First-principles data

HSE06 ΔSCF on r2SCAN geometries predicts that a complex of a S dopant on an O site and a Mg dopant on a Si site in low quartz (SiO2) (charge +2, atom: Mg with 4 O at 1.88 to 2.10 Å and 1 Si at 2.62 Å, part of the defect) (remark: such values missed their lab check, which had only other elements; the frozen core may make Mg's shifts 10 to 20% too large) has a Mg 2p core-level binding energy shift relative to substitutional Mg on the Si site in charge state -2 of 7.29 eV.

HSE06 ΔSCF on r2SCAN geometries gives a vacancy of O in MgO (Fm-3m) (charge 0, atom: Mg with 5 O at 2.09 to 2.11 Å, 2.1 Å from the defect) (remark: such values missed their lab check, which had only other elements; the frozen core may make Mg's shifts 10 to 20% too large) a Mg 2p binding energy shift with respect to the pristine bulk of -0.35 eV.

PBEsol ΔSCF on r2SCAN geometries predicts that a complex of a H interstitial and a Mg dopant on a Ga site in wurtzite GaN (charge 0, atom: Mg with 4 N at 2.02 to 2.16 Å, part of the defect) (remark: such values missed their lab check, which had only other elements; the frozen core may make Mg's shifts 10 to 20% too large) has a Mg 2p core-level binding energy shift relative to substitutional Mg on the Ga site in charge state -1 of 1.18 eV.

PBEsol ΔSCF on r2SCAN geometries predicts that a complex of a H interstitial and a Mg dopant on an Al site in corundum (Al2O3) (charge 0, atom: Mg with 6 O at 1.87 to 2.22 Å and 1 H at 1.97 Å, part of the defect) (remark: such values missed their lab check, which had only other elements; the frozen core may make Mg's shifts 10 to 20% too large) has a Mg 2p core-level binding energy shift relative to substitutional Mg on the Al site in charge state -1 of 0.75 eV.